GGA-PBEsol predicts that Se substituting for N (site 2 of 2) in β-Si3N4 (P63/m) (1 in 16) has a c-axis lattice parameter of 2.956 Å, an average bond length at the dopant site (3 nearest neighbors) of 2.261 Å and a relative change in mean atomic volume of 5.114 %.